Computed values

crystal	space group	system	theory	remark	result
C11b WSi₂ (105)[010] symmetric tilt grain boundary	-	-	RPBE	not checked against measurements	work of separation 3.00 J/m²
(505̄1)/(505̄1) symmetric tilt interface with common [12̄10] axis between two grains of hcp Ru	-	-	GGA-PBEsol	not checked against measurements	work of separation 5.43 J/m²
wurtzite Al₀.₆₇Sc₀.₃₃N(0001) film sandwiched between two Pt(111) electrodes under short-circuit boundary conditions	-	8 cation planes thick, ordered alloy with zigzag chains of the rarer cation, fcc Pt strained to fit the film, abrupt single-domain model, with 1/3 H added for each outermost cation at its top interface, at the bottom electrode	PBEsol on r2SCAN+rVV10 geometries	the same calculation in r2SCAN+rVV10 missed its lab check; includes any change in the interface's bonding	ferroelectric modulation of the electron barrier height (polarisation away from minus towards the electrode) -0.29 eV
β-Si3N4	P63/m	Y on Si's site	r2SCAN meta-GGA	the spin is unsure	number of unpaired spins in charge state 0 1; number of unpaired spins in charge state -1 0.0; local magnetic moment on the Y atom in charge state 0, within its PAW sphere 0.00 μB